DFT results

formula  space group  functional  result
Ni3PtGe4  Pm  r²SCAN  magnetization M 0.00 μB per atom
Cu9Mg2GaSn4Te16  P-42m  r²SCAN+rVV10  average volume per atom 28.8 Å³ per atom
Ga3Se4  P-43m  r²SCAN+rVV10  calculated bandgap energy 0.00 eV
PtGe2  P21/c  r²SCAN  ΔEf -0.34 eV/atom